Computed values

With r²SCAN-D4/SMD//B3LYP-D4, we obtain for the aqueous-phase oxidation of Si(OH)3-SiH3 (a model cluster for silicon) by ClO⁻ at the Si-Si bond (3 additional explicit water molecules, 1 M etchant, single-step oxidation) (remark: this method missed its lab check) a Gibbs energy barrier at 25 °C (largest rise from the reactants or any minimum reached first) of 30.2 kJ/mol and a log10 of the Eyring rate per bond in s⁻¹ (25 °C, 1 mol/L of etchant) of 7.5. With LC-ωPBE-D3(BJ)/SMD//B3LYP-D4, we obtain for the aqueous cleavage of the Hf-N bond of Hf(OH)3-NH2 (a cluster model of the oxidised surface of a nitride of Hf) by acid hydrolysis with H3O⁺ (3 further explicit waters, etchant at 1 mol/L, hydrolysis) (remark: this method missed its lab check; the metal has fewer neighbors than in many solids, so may react far more easily than its film; the metal may hold too few waters; ωB97M-V's barriers on metals are below measured ones) a Gibbs energy barrier at 25 °C (largest rise from the reactants or any minimum reached first) of 52.8 kJ/mol and a log10 of the Eyring rate per bond in s⁻¹ (25 °C, 1 mol/L of etchant) of 3.5. Calculations on Si(OH)2F–OSiH3 + H2O (aqueous Si–O cleavage assisted by H3PO4, SiO2 cluster model) (3 additional explicit H₂O, etchant at 1 mol L⁻¹, associative reaction path) with DLPNO-CCSD(T)/CBS//B3LYP-D4 plus ωB97M-V/SMD solvation (remark: this method missed its lab check) yield a Gibbs energy barrier at 25 °C (largest rise from the reactants or any minimum reached first) of 69.6 kJ/mol and a log10 of the Eyring rate per bond in s⁻¹ (25 °C, 1 mol/L of etchant) of 0.6. Calculations on the aqueous cleavage of the Si-N bond of Si(CH3)2(NH2)-NHSiH3 (a cluster model of SiCN) by HF with H3O⁺ (3 further explicit waters, etchant at 1 mol/L, its parts already together, associative path) with ωB97M-V/SMD//B3LYP-D4 (remark: this method missed its lab check; ωB97M-V's Si-N barriers are far below those from measured etch rates) yield a Gibbs energy barrier at 25 °C (largest rise from the reactants or any minimum reached first) of 27.2 kJ/mol and a log10 of the Eyring rate per bond in s⁻¹ (25 °C, 1 mol/L of preassociated etchant) of 8.0. With DLPNO-CCSD(T)/CBS//B3LYP-D4 plus ωB97M-V/SMD solvation, we obtain for the SiH(OH)2-NHSiH3 + HF reaction in water (Si–N bond breaking, silicon nitride cluster model) (3 additional explicit H₂O, etchant at 1 mol L⁻¹, alternative pathway (associative) rather than the lowest found) (remark: this method missed its lab check; ωB97M-V's Si-N barriers are far below those from measured etch rates) a Gibbs energy barrier at 25 °C (largest rise from the reactants or any minimum reached first) of 69.0 kJ/mol. With ωB97M-V/C-PCM//B3LYP-D4, we obtain for the aqueous cleavage of the Si-O bond of Si(OSiH3)(OH)2-OH (a cluster model of SiO2) by HF (3 further explicit waters, etchant at 1 mol/L, associative path) (remark: this method missed its lab check) a Gibbs energy barrier at 25 °C (largest rise from the reactants or any minimum reached first) of 68.0 kJ/mol and a log10 of the Eyring rate per bond in s⁻¹ (25 °C, 1 mol/L of etchant) of 0.9. With LC-ωPBE-D3(BJ)/SMD//B3LYP-D4, we obtain for HF2⁻-induced splitting of the Sn–N bond in the oxidized tin nitride surface model Sn(OH)3-NHSn(OH)3 under aqueous conditions (3 additional explicit water molecules, 1 M etchant, pathway in which the metal first binds the incoming group) (remark: this method missed its lab check; the metal has fewer neighbors than in many solids, so may react far more easily than its film; the metal may hold too few waters; ωB97M-V's barriers on metals are below measured ones; forms with a further bridge, which can be much lower, were left out) a Gibbs energy barrier at 25 °C (largest rise from the reactants or any minimum reached first) of 60.6 kJ/mol and a log10 of the Eyring rate per bond in s⁻¹ (25 °C, 1 mol/L of etchant) of 2.2. With PBE0-D3(BJ)/SMD//B3LYP-D4, we obtain for the aqueous cleavage of the Si-H bond of Si(OSiH3)(SiH3)2-H (a cluster model of silicon's native oxide) by HF2⁻ (3 further explicit waters, etchant at 1 mol/L, associative path) (remark: this method missed its lab check; rough, as its top isn't a saddle) a Gibbs energy barrier at 25 °C (largest rise from the reactants or any minimum reached first) of 88.3 kJ/mol and a log10 of the Eyring rate per bond in s⁻¹ (25 °C, 1 mol/L of etchant) of -2.7. Calculations on the aqueous cleavage of the Si-Si bond of SiHF2-SiH3 (a cluster model of silicon) by HF2⁻ (3 further explicit waters, etchant at 1 mol/L, an alternative to the lowest path found, associative path) with DLPNO-CCSD(T)/CBS//B3LYP-D4 plus ωB97M-V/SMD solvation (remark: this method missed its lab check) yield a Gibbs energy barrier at 25 °C (largest rise from the reactants or any minimum reached first) of 73.2 kJ/mol. Calculations on acid hydrolysis of the Si–N bond in the silicon nitride cluster model Si(NHSiH3)2(OH)-NHSiH3 by H3O⁺ in aqueous solution (3 additional explicit H₂O, etchant at 1 mol L⁻¹, associative reaction path) with DLPNO-CCSD(T)/CBS//B3LYP-D4 plus ωB97M-V/SMD solvation (remark: this method missed its lab check; ωB97M-V's Si-N barriers are far below those from measured etch rates) yield a Gibbs energy barrier at 25 °C (largest rise from the reactants or any minimum reached first) of 49.5 kJ/mol and a log10 of the Eyring rate per bond in s⁻¹ (25 °C, 1 mol/L of etchant) of 4.1. With r²SCAN-D4/SMD//B3LYP-D4, we obtain for Ge-Si bond oxidation in an aqueous medium with H2O2 as the oxidizing agent (SiGe represented by a GeH(SiH3)F-SiH3 cluster) (pathway other than the lowest located, oxidation via two or more elementary steps, 3 additional waters treated explicitly, 1 molar etchant) (remark: this method missed its lab check; ωB97M-V's barriers for Ge and SiGe are far above those from measured etch rates) a Gibbs energy barrier at 25 °C (largest rise from the reactants or any minimum reached first) of 73.9 kJ/mol. With r²SCAN-D4/SMD//B3LYP-D4, we obtain for the oxidation of SiH2(OH)-Si(GeH3)3 (a cluster analogue of SiGe) at its Si-Si linkage by H2O2 in aqueous media (3 more waters included explicitly, 1 mol dm⁻³ etchant, oxidation proceeds stepwise) (remark: this method missed its lab check) a Gibbs energy barrier at 25 °C (largest rise from the reactants or any minimum reached first) of 65.2 kJ/mol and a log10 of the Eyring rate per bond in s⁻¹ (25 °C, 1 mol/L of etchant) of 1.4. With ωB97M-V/SMD//B3LYP-D4, we obtain for nucleophilic cleavage of the Si–Br bond in Si(SiH3)3–Br (a cluster model for Si following a halogen etch) by the F⁻ anion in aqueous media (3 additional explicit H₂O, etchant at 1 mol L⁻¹, associative reaction path) (remark: this method missed its lab check; rough, as its top isn't a saddle) a Gibbs energy barrier at 25 °C (largest rise from the reactants or any minimum reached first) of 49.4 kJ/mol and a log10 of the Eyring rate per bond in s⁻¹ (25 °C, 1 mol/L of etchant) of 4.1. With ωB97M-V/C-PCM//B3LYP-D4, we obtain for the aqueous cleavage of the Si-H bond of Si(SiH3)3-H (a cluster model of silicon) by HF with HCl (extra explicit H2O: 3, etchant: 1 mol/L, preassociated, pathway: direct, no adduct) (remark: this method missed its lab check) a Gibbs energy barrier at 25 °C (largest rise from the reactants or any minimum reached first) of 107.8 kJ/mol and a log10 of the Eyring rate per bond in s⁻¹ (25 °C, 1 mol/L of preassociated etchant) of -6.1. With ωB97M-V/SMD//B3LYP-D4, we obtain for cleavage of the Si–O bond in Si(CH3)2(OH)-OH, a molecular model of low-k organosilicate glass, by aqueous H3PO4 (3 extra explicit H2O, [etchant] = 1 M, direct route, no adduct) (remark: this method missed its lab check) a Gibbs energy barrier at 25 °C (largest rise from the reactants or any minimum reached first) of 90.1 kJ/mol, a log10 of the Eyring rate per bond in s⁻¹ (25 °C, 1 mol/L of etchant) of -3.0 and a log10 of the second-order Eyring rate constant per bond in L mol⁻¹ s⁻¹ (25 °C, dilute limit) of -3.0. With ωB97M-V/C-PCM//B3LYP-D4, we obtain for aqueous Ga-N scission with H3PO4 as the etching species (GaCl2(H2O)-NH2 cluster for GaN) (3 additional explicit water molecules, 1 M etchant, pathway in which the metal first binds the incoming group) (remark: this method missed its lab check; the metal has fewer neighbors than in many solids, so may react far more easily than its film; the metal may hold too few waters; ωB97M-V's barriers on metals are below measured ones) a Gibbs energy barrier at 25 °C (largest rise from the reactants or any minimum reached first) of 59.7 kJ/mol and a log10 of the Eyring rate per bond in s⁻¹ (25 °C, 1 mol/L of etchant) of 2.3. With ωB97M-V/C-PCM//B3LYP-D4, we obtain for water-induced Si–O bond scission in aqueous SiF3-OSi(OSiH3)3 (a molecular model of SiO2) (in neat water with 3 additional explicit waters, associative route) (remark: this method missed its lab check) a Gibbs energy barrier at 25 °C (largest rise from the reactants or any minimum reached first) of 42.8 kJ/mol and a log10 of the Eyring rate per bond in s⁻¹ (25 °C, in pure water) of 5.3. Calculations on Si-H bond oxidation by H2O2 in aqueous solution (Si cluster model Si(SiH3)(OH)2-H) (3 more waters included explicitly, 1 mol dm⁻³ etchant, oxidation proceeds stepwise) with ωB97M-V/C-PCM//B3LYP-D4 (remark: this method missed its lab check) yield a Gibbs energy barrier at 25 °C (largest rise from the reactants or any minimum reached first) of 124.3 kJ/mol and a log10 of the Eyring rate per bond in s⁻¹ (25 °C, 1 mol/L of etchant) of -9.0. Calculations on water-induced Si–O bond scission in aqueous Si(OH)3-OSiH3 (a molecular model of SiO2) (no further explicit waters, etchant at 1 mol/L, an alternative to the lowest path found, direct path with no adduct) with ωB97M-V/C-PCM//B3LYP-D4 (remark: this method missed its lab check) yield a Gibbs energy barrier at 25 °C (largest rise from the reactants or any minimum reached first) of 146.4 kJ/mol. Calculations on aqueous Mo-O scission with H2SO4 as the etching species (MoO2(OH)-OMoO2OH cluster for MoO3) (extra explicit H2O: 3, etchant: 1 mol/L, preassociated, pathway: metal binds incoming ligand first) with ωB97M-V/SMD//B3LYP-D4 (remark: this method missed its lab check; rough, as its top isn't a saddle; the metal has fewer neighbors than in many solids, so may react far more easily than its film; the metal may hold too few waters; ωB97M-V's barriers on metals are below measured ones; forms with a further bridge, which can be much lower, were left out) yield a Gibbs energy barrier at 25 °C (largest rise from the reactants or any minimum reached first) of 50.1 kJ/mol and a log10 of the Eyring rate per bond in s⁻¹ (25 °C, 1 mol/L of preassociated etchant) of 4.0. Calculations on the aqueous cleavage of the Si-H bond of SiH(SiH3)2-H (a cluster model of silicon) by H2F3⁻ (3 further explicit waters, etchant at 1 mol/L, associative path) with PBE0-D3(BJ)/SMD//B3LYP-D4 (remark: this method missed its lab check) yield a Gibbs energy barrier at 25 °C (largest rise from the reactants or any minimum reached first) of 74.0 kJ/mol and a log10 of the Eyring rate per bond in s⁻¹ (25 °C, 1 mol/L of etchant) of -0.2. Calculations on aqueous-phase scission of the silicon–germanium bond in SiH(GeH3)2-GeH3 (a molecular model for SiGe) by the F⁻ ion (3 additional explicit H₂O, etchant at 1 mol L⁻¹, associative reaction path) with ωB97M-V/C-PCM//B3LYP-D4 (remark: this method missed its lab check; ωB97M-V's barriers for Ge and SiGe are far above those from measured etch rates) yield a Gibbs energy barrier at 25 °C (largest rise from the reactants or any minimum reached first) of 84.4 kJ/mol and a log10 of the Eyring rate per bond in s⁻¹ (25 °C, 1 mol/L of etchant) of -2.0. Calculations on the aqueous cleavage of the Si-O bond of Si(OSiH3)F2-OSiH3 (a cluster model of SiO2) by HF (1 further explicit water, etchant at 1 mol/L, associative path) with ωB97M-V/SMD//B3LYP-D4 (remark: this method missed its lab check) yield a Gibbs energy barrier at 25 °C (largest rise from the reactants or any minimum reached first) of 49.6 kJ/mol, a log10 of the Eyring rate per bond in s⁻¹ (25 °C, 1 mol/L of etchant) of 4.1 and a log10 of the second-order Eyring rate constant per bond in L mol⁻¹ s⁻¹ (25 °C, dilute limit) of 4.1. With PBE0-D3(BJ)/SMD//B3LYP-D4, we obtain for the aqueous cleavage of the Si-O bond of Si(OSiH3)2F-OSiH3 (a cluster model of SiO2) by HF (3 further explicit waters, etchant at 1 mol/L, associative path) (remark: this method missed its lab check) a Gibbs energy barrier at 25 °C (largest rise from the reactants or any minimum reached first) of 51.1 kJ/mol and a log10 of the Eyring rate per bond in s⁻¹ (25 °C, 1 mol/L of etchant) of 3.8.